Computed values

Calculations on a N_O-Zn_Sn pair in rutile SnO2 (charge +2, spin 1/2, about C1 symmetry, nucleus: Sn with 6 O at 2.02 to 2.14 Å, 3.18 Å from the atom with the most spin) with PBEsol on HSE06 geometries yield a Voronoi spin population of the atom of 0.001 electrons.